Computed values

At the r2SCAN+rVV10 level, the (210) surface plane of CsXeF5 (Pnma, No. 62) shows a specific surface energy of 0.23 J/m2.
According to r2SCAN+rVV10, the (10-17) surface plane of ZnY3LiAs4 (R3m, No. 160) has a specific surface energy of 0.81 J/m2.
According to r²SCAN, the (001) surface plane of Zn3Cu11GeS15 (Cm, No. 8) has a specific surface energy of 0.37 J/m2.
According to r2SCAN+rVV10, the (001) surface plane of Hf2Si3 (Pmmn, No. 59) has a specific surface energy of 2.05 J/m2.
According to r2SCAN+rVV10, the (1-10) surface plane of KPOF5 (P-1, No. 2) has a specific surface energy of 0.18 J/m2.
According to r²SCAN, the (110) surface plane of Al4Fe8MnTa3 (Pm-3m, No. 221) (remark: may be polar) has a specific surface energy of 2.61 J/m2.
At the r²SCAN level, the (10-10) surface plane of InO (P6_3/mmc, No. 194) shows a specific surface energy of 0.61 J/m2.
According to r²SCAN, the (0001) surface plane of Al3Zr5C (P6_3/mcm, No. 193) has a specific surface energy of 1.93 J/m2.
At the r²SCAN level, the (110) surface plane of α-VNaO3 (C2/c, No. 15) (alternative termination) shows a specific surface energy of 0.40 J/m2.
According to r²SCAN, the (101) surface plane of InPt3Y3Sb2 (Imm2, No. 44) has a specific surface energy of 1.25 J/m2.
According to r²SCAN, the (20-21) surface of Nb3MoB8 (P6/mmm) has a specific surface energy of 1.72 J/m2.
At the r²SCAN level, the (010) surface plane of PbBa (Cmcm, No. 63) shows a specific surface energy of 0.28 J/m2.
At the r²SCAN level, the (111) surface plane of Ta7Sb (F4_132, No. 210) shows a specific surface energy of 2.20 J/m2.
At the r2SCAN+rVV10 level, the (101) surface of BaAg2Te2 (Pnma) shows a specific surface energy of 0.59 J/m2.
At the r²SCAN level, the (100) surface plane of PbCoNb (F-43m, No. 216) (spin-unpolarized) (remark: may be polar) shows a specific surface energy of 2.16 J/m2.
According to r2SCAN+rVV10, the (100) surface plane of Be7Zn2HgTe10 (P-4m2, No. 115) has a specific surface energy of 0.48 J/m2.
According to r²SCAN, the (11-20) surface plane of Mg2YLa2 (R-3m, No. 166) has a specific surface energy of 0.86 J/m2.
At the r²SCAN level, the (101) surface plane of GeTa8TeO25 (I-4, No. 82) (remark: may be polar) shows a specific surface energy of 1.17 J/m2.
According to r²SCAN, the (10-13) surface of ScNb4B6P2 (P-6m2) has a specific surface energy of 2.52 J/m2.
At the r²SCAN level, the (110) surface plane of diamond cubic Si shows a specific surface energy of 1.73 J/m2. In experiments on it, the surface energy is 1.81 J/m² (single crystal, (110) face, double cantilever beam).
At the r²SCAN level, the (01-12) surface of SrCaMn2Bi2H2 (P3m1) (remark: may be polar) shows a specific surface energy of 0.68 J/m2.
At the r2SCAN+rVV10 level, the (103) surface plane of MgAg2GeTe4 (I-4, No. 82) shows a specific surface energy of 0.46 J/m2.
According to r²SCAN, the (3-11) surface plane of Ta7Ca6N14 (P-1, No. 2) has a specific surface energy of 0.97 J/m2.
At the r2SCAN+rVV10 level, the (100) surface plane of Ga2Zn4Te5 (I4_1/amd, No. 141) shows a specific surface energy of 0.56 J/m2.